First-principles data

Formula, Symmetry, Functional, Remark, Highest zone-center phonon frequency [cm⁻¹]
YNiAuZn, R3m, HSE06 hybrid DFT, without LO-TO splitting, 201